Computed values

Formula, Symmetry, System, Functional, Remark, Result
La4CoBiSb, Amm2, -, HSE06, -, average volume per atom 30.1 A^3/atom
Zr3GeO, Cmcm, "(110)-oriented surface, 6.7 Å thin film", LDA, doubtful: it includes the strain energy of another functional's geometry, surface energy σ 2.10 J/m2
ordered Ba0.5Sr0.5LaCuS3, Amm2, -, r2SCAN, -, enthalpy of formation -1.98 eV per atom
HfZrCoSi2, I-4m2, "(100)-oriented surface, 3.8 Å thin film", PBEsol, -, surface energy σ 1.70 J/m2
Sc2SbBi, Pbcm, "(010)-oriented surface, 10.8 Å thin film", sX-LDA, doubtful: this k-mesh is coarse for a metal, electron work function 4.85 eV
VMo2, I4/mmm, "(001) surface, 4.6 Å film", PET-OMat-S (machine-learned potential), -, surface energy σ 3.13 J/m2
Sn, P6_3/mmc, -, PBEsol, -, D(E) averaged from about 0.2 eV below to about 0.2 eV above EF 0.050 states/eV per atom
Ag2In, -, "(101)-oriented slab, approx. thickness: 8 Å, orientation: {610} (parent cubic basis), substitution: Au for outermost In", BEEF-vdW, -, electron work function 4.61 eV
CrB-type NbB, -, "(100)-oriented surface, 8.2 Å thin film", HSE06, -, D(E) averaged from about 0.2 eV below to about 0.2 eV above EF 0.391 states/eV per atom
ordered Hg0.2Zn0.8Se0.4Te0.6, R3m, -, PBEsol, -, average volume per atom 26.9 A^3/atom
Zr3O, P6322, "Pd substituting for Zr, 1 in 18", LDA, doubtful: it includes the strain energy of another functional's geometry, substitutional energy 0.56 eV
Pt2AgCuAl4, Pmm2, "germanium atom occupying an aluminum lattice site (Ge_Al) (site 4 of 4), 1 of 16 replaced", r2SCAN, -, D(E) averaged from about 0.4 eV below to about 0.4 eV above EF 0.275 states/eV per atom
MgCd2Se3, Cm, "sulfur atom occupying a selenium lattice site (S_Se) (site 2 of 6), 1 of 12 replaced", r²SCAN+rVV10, doubtful: it includes the strain energy of another functional's geometry, substitutional energy -0.27 eV
RbCuH2, Fd-3m, -, PBEsol, -, average high-frequency dielectric constant 5.651; directionally averaged long-wavelength refractive index 2.377; double refraction (ne − no) 0.000
beta-Ti3Au, Pm-3n, "lead atom occupying a titanium lattice site (Pb_Ti), 1 of 24 replaced", HSE06, -, substitutional energy 1.25 eV
MgAg3Zn3, P63/m, "(10-10) surface, 13.0 Å film", optPBE-vdW, -, calculated Eg 0.00 eV
CrRh2, P6_3/mmc, "(0001)-oriented surface, 19.1 Å thin film", HSE06, -, calculated Eg 0.00 eV
In5Ga2As7, P1, "germanium atom occupying an arsenic lattice site (Ge_As) (site 7 of 7), 1 of 14 replaced", HSE06, -, substitutional energy 1.59 eV
ordered Mg4.5Cd0.5Au3, P1, intermediate pair configuration, OFR2, doubtful: it includes the strain energy of another functional's geometry, pair association energy (negative favors association) 0.088 eV
hexagonal close-packed Mg, -, "substitutional tin impurity (Sn_Mg), 1 of 36 replaced", r2SCAN, -, D(E) averaged from about 0.4 eV below to about 0.4 eV above EF 0.348 states/eV per atom
MgCuAgGeO4, I-4, -, vdW-DF-C09, -, enthalpy of formation -1.40 eV per atom
fluorite-type PtAl2, Fm-3m, "(311)-oriented surface, 14.2 Å thin film", PBEsol, -, surface energy σ 1.87 J/m2
NbCo3Al2, P4/mmm, -, PBEsol, -, B0 206 GPa
Ti2Au2AlIn, Amm2, -, r²SCAN+D3(BJ)+SOC, -, ΔH_mix relative to TiAuAl (P63/mmc) and TiAuIn (P63/mmc) 26.98 meV/atom
MgBeSi2P4, I-4, "gold atom occupying a magnesium lattice site (Au_Mg), 1 of 4 replaced", LAK, doubtful: it includes the strain energy of another functional's geometry, substitutional energy 1.98 eV
Y3RhZn2, P4/mmm, -, MS1, -, D(E) averaged from about 0.4 eV below to about 0.4 eV above EF 0.661 states/eV per atom
Cd3HgS2Te2, R3m, "I substituting for S (next to 4 Cd), 1 in 8", PBEsol, -, calculated energy gap between occupied and unoccupied states 0.000 eV
Ca4InSb, P4/mmm, "(101)-oriented surface, 4.3 Å thin film", MS-PBEl, -, CBM depth below vacuum 2.01 eV
wurtzite ZnTe, P6_3mc, "nickel atom occupying a zinc lattice site (Ni_Zn), 1 of 18 replaced", r2SCAN, "doubtful: the run may have ended in a false, metastable or unconverged electronic or spin state", substitutional energy 1.52 eV
CaIn3, P6_3/mmc, "hafnium atom occupying a calcium lattice site (Hf_Ca), 1 of 6 replaced", HSE12s, -, D(E) averaged from about 0.4 eV below to about 0.4 eV above EF 0.425 states/eV per atom
TiMoReS6, -, "neutral molybdenum-on-sulfur antisite defect (Mo_S) (next to 2 Mo and 1 Ti) in a sheet, periodic cell with 27 atoms", optB88-vdW, doubtful, electron work function 5.08 eV
CdSn5Se6, C2/m, -, PBEsol, -, B0 56 GPa